Simulation summary

In-Ga-O in the amorphous phase (In:Ga at. ratio 1:5), O atom (bonded to 3 Ga at 1.86 to 2.08 Å), defect-free, quenched sample 5 by r²SCAN (remark: such values missed their lab check; a learned potential made the glass) => ¹⁷O C_Q 3.97 MHz, electric-field-gradient (EFG) asymmetry η 0.27
Ba:HfO2 in the non-polar Pbcn phase, with Ba on 6.25% of cation sites and compensating V_O on 3.12% of O sites, clamped to the polar phase's (111) plane at +2% biaxial strain, in its own lowest orientation, one quasi-random Hf30Ba2O62 cell by r2SCAN+rVV10 => average QTAIM atomic charge of Ba 1.56 e, average QTAIM atomic charge of Hf 2.72 e, average QTAIM atomic charge of O -1.36 e
alpha-aluminum fluoride (R-3c, #167), K(Al) center by DD-RSH-CAM (remark: this charge state isn't settled) => distance between K and its nearest neighbor F in the +4 charge state 2.44 Å, potassium displacement from the lattice site in the +4 charge state 2.61 Å, distance between K and its nearest neighbor F in the +3 charge state 2.49 Å, potassium displacement from the lattice site in the +3 charge state 1.13 Å, distance between K and its nearest neighbor F in the +2 charge state 2.35 Å, potassium displacement from the lattice site in the +2 charge state 1.13 Å
P_Ni substitutional defect at the (111) twin boundary in MnP-type NiSi, one solute atom per 1.14 nm² by GGA-PBEsol (remark: not checked against measurements) => energy change on moving the solute from a substitutional site in bulk NiSi to the most stable segregation site -1.35 eV